Q: What does r2SCAN+rVV10 give for a free-standing (001) film of 6 cation layers cut from polar orthorhombic (Pca21) ZrO2 (polar axis c, 1×2 cell, with 2 × (OH⁻ added on the positive face and H⁺ added on the negative face), doped with 1 La for Zr and 1 F for O per 53 Å² cell, dopants in the middle layers) (remark: not checked against measurements)?
A: The mean effective coordination number of La is 6.1, the mean bond length of La is 2.375 Å, the mean Bader charge of La is 2.15 e, the mean number of cations bound to F is 2, the mean bond length of F is 2.170 Å and the mean Bader charge of F is -0.81 e.

Task: estimate the harmonic transition-state theory on r2SCAN+rVV10//rev-vdW-DF2 result for NH3(ads) → NH2(ads) + H(ads) on Mo(321) at a Cl precoverage of 7.2 nm⁻² (simulation cell of 1.11 nm² in the surface plane) (remark: the same calculation in rev-vdW-DF2 missed its lab check on clean surfaces' barriers).
Answer: log10 of the forward rate constant in s⁻¹ (200 °C) 3.4, log10 of the forward rate constant in s⁻¹ (300 °C) 5.0, log10 of the forward rate constant in s⁻¹ (400 °C) 6.1 and log10 of the backward rate constant in s⁻¹ (300 °C, per site at unit coverages) -2.6